Ba2EuBiO6 in P-1; DFT-r2SCAN; total magnetic moment per atom: 0.00 Bohr magnetons per atom
cubic C(100) grown on cubic ZrOS(100); r2SCAN+rVV10; dipole potential step across the interface: 0.73 eV
Cu5AuZn2 in Pbam; DFT-r2SCAN; EFG tensor eigenvalue V_zz for Au: -8.77 ×10²¹ V/m²; quadrupole asymmetry parameter for gold: 0.59; absolute value of the nuclear quadrupole coupling constant of gold: 116 MHz; highest nuclear quadrupole resonance frequency of gold: 61.2 MHz
Mg2AuZn in P4/mmm; DFT-r2SCAN; EFG tensor eigenvalue V_zz for Au: -3.31 ×10²¹ V/m²; quadrupole asymmetry parameter for gold: 0.08